First-principles data

* Ti5Mo in P-3m1: HSEsol+SOC near-Fermi-level density of states (DOS, window half-width ≈ 0.2 eV) 1.113 states/eV per atom
* orthorhombic Y2ZrIn2 in Immm: HSE06 near-Fermi-level density of states (DOS, window half-width ≈ 0.2 eV) 0.848 states/eV per atom
* tetragonal Mg3IrAu2 in P4/mmm: vdW-DF-cx near-Fermi-level density of states (DOS, window half-width ≈ 0.2 eV) 0.277 states/eV per atom, polycrystalline shear modulus in the Voigt-Reuss-Hill approximation 48.42 GPa, Hill Young's modulus EH 127.1 GPa, elastic constant C11 159.5 GPa, elastic constant C12 92.60 GPa, elastic constant C13 98.79 GPa
* tetragonal AgZrPd2 in P4/mmm: LDA+SOC near-Fermi-level density of states (DOS, window half-width ≈ 0.2 eV) 0.370 states/eV per atom, mean Fermi speed 5.409 10⁵ m/s
* Ba2IrCu in R3m: SOGGA11 near-Fermi-level density of states (DOS, window half-width ≈ 0.2 eV) 0.751 states/eV per atom
* tetragonal SrRh2B2N in I4/mmm: r2SCAN near-Fermi-level density of states (DOS, window half-width ≈ 0.2 eV) 0.229 states/eV per atom
* cubic WAl in Fd-3m: HSE06 near-Fermi-level density of states (DOS, window half-width ≈ 0.2 eV) 0.144 states/eV per atom
* trigonal Rh3Ag2Sb in P-3m1, -2.4% biaxial strain in the (0001) plane: r2SCAN+SOC near-Fermi-level density of states (DOS, window half-width ≈ 0.2 eV) 0.746 states/eV per atom, E_strain 19.85 meV atom⁻¹, mean in-plane normal stress in the tension-positive convention -8.606 GPa
* cubic W3P in Pm-3n: r2SCAN near-Fermi-level density of states (DOS, window half-width ≈ 0.2 eV) 0.526 states/eV per atom
* cubic Hf2IrPd in Fm-3m, on the lattice of Hf2MnPd: mTASK near-Fermi-level density of states (DOS, window half-width ≈ 0.2 eV) 0.632 states/eV per atom, mean Fermi speed 5.758 10⁵ m/s
* tetragonal Sc2NiPd in P4/mmm: PBEsol (remark: doubtful) near-Fermi-level density of states (DOS, window half-width ≈ 0.2 eV) 0.608 states/eV per atom
* orthorhombic La3P2Se in Immm: r2SCAN near-Fermi-level density of states (DOS, window half-width ≈ 0.2 eV) 0.298 states/eV per atom
* cubic MoRu in Pm-3m: LDA near-Fermi-level density of states (DOS, window half-width ≈ 0.2 eV) 2.104 states/eV per atom, mean Fermi speed 3.346 10⁵ m/s, highest spin magnetic moment among all atomic sites 0.000 μ_B
* W in Pm-3n: r2SCAN+rVV10 near-Fermi-level density of states (DOS, window half-width ≈ 0.2 eV) 0.281 states/eV per atom
* tetragonal InHfSb in P4/nmm: r2SCAN+SOC near-Fermi-level density of states (DOS, window half-width ≈ 0.2 eV) 0.298 states/eV per atom
* Hf2MoNi in P4/mmm: PBEsol near-Fermi-level density of states (DOS, window half-width ≈ 0.2 eV) 0.862 states/eV per atom, mean Fermi speed 3.551 10⁵ m/s, polycrystalline shear modulus in the Voigt-Reuss-Hill approximation 61.60 GPa, Hill Young's modulus EH 164.4 GPa, elastic constant C11 257.6 GPa, elastic constant C12 138.3 GPa
* monoclinic Ag3CuIn2 in Pm, +0.75% shear strain between [001] and [010]: LDA near-Fermi-level density of states (DOS, window half-width ≈ 0.2 eV) 0.257 states/eV per atom, E_strain 0.151 meV atom⁻¹, stress in shear 0.306 GPa
* cubic Ag7Pt in Fm-3m: LDA near-Fermi-level density of states (DOS, window half-width ≈ 0.2 eV) 0.240 states/eV per atom
* T′-La2CuO4 in I4/mmm, +1% biaxial strain in the (110) plane: AM05 near-Fermi-level density of states (DOS, window half-width ≈ 0.2 eV) 0.146 states/eV per atom
* orthorhombic NbPd2 in Immm, at 6 GPa: r2SCAN near-Fermi-level density of states (DOS, window half-width ≈ 0.2 eV) 0.568 states/eV per atom, mean Fermi speed 5.932 10⁵ m/s
* tetragonal RuCuAl in I4mm: optB86b-vdW near-Fermi-level density of states (DOS, window half-width ≈ 0.2 eV) 1.002 states/eV per atom, mean Fermi speed 2.882 10⁵ m/s
* tetragonal Co2ZrGe2 in I4/mmm, +1.6% biaxial strain in the (110) plane, other dimensions held: r2SCAN near-Fermi-level density of states (DOS, window half-width ≈ 0.2 eV) 0.550 states/eV per atom, E_strain 9.366 meV atom⁻¹, mean in-plane normal stress in the tension-positive convention 6.195 GPa
* tetragonal Hf2MoAg in P4/mmm: rev-vdW-DF2 near-Fermi-level density of states (DOS, window half-width ≈ 0.2 eV) 0.781 states/eV per atom, mean Fermi speed 4.174 10⁵ m/s
* NiAuIn in Imma, +2% uniaxial strain along [010]: r2SCAN near-Fermi-level density of states (DOS, window half-width ≈ 0.2 eV) 0.419 states/eV per atom, E_strain 1.688 meV atom⁻¹, uniaxial tensile stress (negative in compression) 1.529 GPa
* NaDyS2 in R-3m, +1% biaxial strain in the (11-20) plane: PBEsol near-Fermi-level density of states (DOS, window half-width ≈ 0.2 eV) 1.473 states/eV per atom, mean Fermi speed 0.458 10⁵ m/s, spin polarization around the Fermi energy -100 %, highest spin magnetic moment among all atomic sites 4.820 μ_B, E_strain 1.324 meV atom⁻¹, mean in-plane normal stress in the tension-positive convention 0.942 GPa
* rhombohedral Ta2MoN3 in R32, -1% uniaxial strain along [0001]: HISS near-Fermi-level density of states (DOS, window half-width ≈ 0.2 eV) 0.283 states/eV per atom, E_strain 2.573 meV atom⁻¹, uniaxial tensile stress (negative in compression) -8.362 GPa
* tetragonal W5Ti3 in P-4m2: r2SCAN+SOC (remark: doubtful) near-Fermi-level density of states (DOS, window half-width ≈ 0.2 eV) 1.008 states/eV per atom
* AuCuCoSn in P3m1: r2SCAN near-Fermi-level density of states (DOS, window half-width ≈ 0.2 eV) 0.550 states/eV per atom, mean Fermi speed 3.920 10⁵ m/s, ħω_p (directional average) 3.909 eV, Drude ħω_p (ab-plane component) 4.171 eV, bare c-axis plasma frequency ωp,c 3.323 eV, ρ0λ averaged over transport directions 14.71 10⁻¹⁶ Ω m²
* cubic Lu3Al in Pm-3m: PBEsol near-Fermi-level density of states (DOS, window half-width ≈ 0.2 eV) 0.886 states/eV per atom, mean Fermi speed 3.862 10⁵ m/s, polycrystalline shear modulus in the Voigt-Reuss-Hill approximation 43.60 GPa, Hill Young's modulus EH 105.2 GPa, elastic constant C11 106.3 GPa, elastic constant C12 36.69 GPa
* tetragonal Sc2ZnAl in P4/mmm: AM05 near-Fermi-level density of states (DOS, window half-width ≈ 0.2 eV) 0.639 states/eV per atom, mean Fermi speed 3.452 10⁵ m/s
* cubic Sr3InO in Pm-3m: LDA near-Fermi-level density of states (DOS, window half-width ≈ 0.2 eV) 0.997 states/eV per atom, polycrystalline shear modulus in the Voigt-Reuss-Hill approximation 22.00 GPa, Hill Young's modulus EH 57.26 GPa, elastic constant C11 62.98 GPa, elastic constant C12 40.61 GPa, elastic constant C44 34.51 GPa
* hexagonal Al in P-62m: LDA (remark: doubtful: the k-mesh, or the interpolation on it, may be too coarse) near-Fermi-level density of states (DOS, window half-width ≈ 0.2 eV) 0.400 states/eV per atom